Calculated properties

## MgBeAl2O4F2 (space group Pnma)
r2SCAN results
volume per atom: 8.9 Å^3/atom

## Ti5B8C (space group R-3m)
r2SCAN results
volume per atom: 8.8 Å^3/atom

## Cu2CdO4 (space group Fd-3m)
r2SCAN results
volume per atom: 11.2 Å^3/atom

## VWN3 (space group P21/c)
r2SCAN results
volume per atom: 9.8 Å^3/atom